## orthorhombic LiFePO4 (lithium iron(II) phosphate) [Pnma], biaxial ε∥ = -3%, (001) plane
GGA-PBEsol results
remark: not the ground state
longest P bond length in the first coordination shell: 1.565 angstrom
out-of-plane strain normal to (001): 2.143 %

## monoclinic GaPN2O [Cm], biaxial ε∥ = -1.5%, (001) plane
GGA-PBEsol results
longest P bond length in the first coordination shell: 1.655 angstrom
out-of-plane strain normal to (001): 0.508 %

## orthorhombic Sr4In2PN [Amm2], -2% uniaxial deformation along [100]
GGA-PBE results
longest P bond length in the first coordination shell: 3.042 angstrom
mean ε_trans: 0.692 %

## triclinic In5GaAs2P4 [P1], -2% uniaxial deformation along [010]
GGA-PBEsol results
longest P bond length in the first coordination shell: 2.562 angstrom
mean ε_trans: 0.548 %

## orthorhombic TaNb3As2P2 [Pmm2], biaxial ε∥ = -1.2%, (001) plane
r²SCAN results
longest P bond length in the first coordination shell: 2.550 angstrom
out-of-plane strain normal to (001): 1.135 %

## orthorhombic Ga4P2AsSb [Pmm2], biaxial ε∥ = -1%, (100) plane
GGA-PBE results
longest P bond length in the first coordination shell: 2.424 angstrom
out-of-plane strain normal to (100): 0.525 %

## In5AlP6 [Cm], -2% uniaxial strain along [001]
GGA-PBEsol results
longest P bond length in the first coordination shell: 2.554 angstrom
mean ε_trans: 0.559 %

## BiPO4 [Cmcm], at 6 GPa
GGA-PBEsol results
longest P bond length in the first coordination shell: 1.547 angstrom
volumetric strain: -5.578 %